When MoZrSe3Te (#156) (+4.5% shear strain between [1-100] and [0001]) is calculated with HSE06, the density of states within about 0.2 eV of the Fermi energy is 0.233 states/eV per atom.
We ran r²SCAN on Au4ZnSc (#65) and found that its density of states within about 0.2 eV of the Fermi energy is 0.446 states/eV per atom, its directionally averaged bare plasma frequency is 5.782 eV and its direction-averaged ρλ is 11.20 10⁻¹⁶ Ω m².
When Sn2Sr (#141) is calculated with r²SCAN, the density of states within about 0.2 eV of the Fermi energy is 0.413 states/eV per atom, the directionally averaged bare plasma frequency is 3.924 eV, the intraband plasma frequency ω_p (E ∥ ab) is 3.685 eV, the Drude plasma energy ħω_p along the c axis is 4.362 eV, the direction-averaged ρλ is 23.37 10⁻¹⁶ Ω m² and the in-plane ρλ product is 25.31 10⁻¹⁶ Ω m².
When Ni2PdGe4 (#166) is calculated with HSE06, the density of states within about 0.2 eV of the Fermi energy is 0.254 states/eV per atom.
We ran r²SCAN on Li7P (#225) and found that its density of states within about 0.2 eV of the Fermi energy is 0.371 states/eV per atom.
We ran r²SCAN+SOC on Sr4AgAs (P2/m) and found that its density of states within about 0.2 eV of the Fermi energy is 0.570 states/eV per atom.
We ran r²SCAN-L on PtSi4C4Sn (#156) and found that its density of states within about 0.2 eV of the Fermi energy is 0.148 states/eV per atom.
When SrTiN2 (R-3m) is calculated with LDA, the density of states within about 0.2 eV of the Fermi energy is 0.061 states/eV per atom.
We ran GGA-PBEsol on Zn2SrSiAs (#107) and found that its density of states within about 0.2 eV of the Fermi energy is 0.360 states/eV per atom, its directionally averaged bare plasma frequency is 4.813 eV, its intraband plasma frequency ω_p (E ∥ ab) is 3.614 eV, its Drude plasma energy ħω_p along the c axis is 6.586 eV, its direction-averaged ρλ is 15.76 10⁻¹⁶ Ω m² and its in-plane ρλ product is 25.03 10⁻¹⁶ Ω m².
We ran r²SCAN on In2N (#141) and found that its density of states within about 0.2 eV of the Fermi energy is 0.432 states/eV per atom.
When AsTe2 (#164) is calculated with HSEsol+SOC, the density of states within about 0.2 eV of the Fermi energy is 0.556 states/eV per atom and the average v_F is 9.641 10⁵ m/s.
We ran revTPSS on Hf3N (#182) and found that its density of states within about 0.2 eV of the Fermi energy is 0.392 states/eV per atom.
We ran SCAN+rVV10 on SrMgPd2Zn (I-4m2) and found that its density of states within about 0.2 eV of the Fermi energy is 0.349 states/eV per atom.
When Y3ZrO (Pm-3m) is calculated with OFR2, the density of states within about 0.2 eV of the Fermi energy is 1.233 states/eV per atom.
When Ga3ZnSc3Ge2 (#189) is calculated with HSE12, the density of states within about 0.2 eV of the Fermi energy is 0.263 states/eV per atom.
We ran TM on hexagonal WC (#187) (+2.25% shear strain between [0001] and [11-20]) and found that its density of states within about 0.2 eV of the Fermi energy is 0.139 states/eV per atom, its strain energy E_s is 5.285 meV per atom and its τ is 7.228 GPa.
We ran LDA on CoSi (#62) (-0.5% uniaxial strain along [010]) and found that its density of states within about 0.2 eV of the Fermi energy is 0.565 states/eV per atom, its strain energy E_s is 0.123 meV per atom and its uniaxial normal stress (compression negative) is -0.562 GPa.
When TaS2 (#166) (-2.4% biaxial strain in the (0001) plane, other dimensions held) is calculated with r²SCAN+rVV10, the density of states within about 0.2 eV of the Fermi energy is 0.437 states/eV per atom, the average v_F is 5.847 10⁵ m/s, the strain energy E_s is 16.20 meV per atom and the average of the two in-plane principal stresses (tension taken as positive) is -5.631 GPa.
We ran mBEEF on Ag3Sc2 (#139) (at 5 GPa) and found that its density of states within about 0.2 eV of the Fermi energy is 0.570 states/eV per atom.
We ran WC on hR24-WB3 (R-3m) and found that its density of states within about 0.2 eV of the Fermi energy is 0.099 states/eV per atom.
We ran r²SCAN+D3(BJ) on CuSe (Pmmn) and found that its density of states within about 0.2 eV of the Fermi energy is 0.458 states/eV per atom.
When Sn2Ag2Ni (#187) is calculated with MS2, the density of states within about 0.2 eV of the Fermi energy is 0.366 states/eV per atom.
When NiRh2MgC (#123) is calculated with SCAN+rVV10, the density of states within about 0.2 eV of the Fermi energy is 0.251 states/eV per atom.
When W (Pm-3n) is calculated with LDA, the density of states within about 0.2 eV of the Fermi energy is 0.308 states/eV per atom.